Simulation summary

When LaZn2Ga (P63/mmc) is calculated with r2SCAN, the computed band gap Eg is 0.00 eV.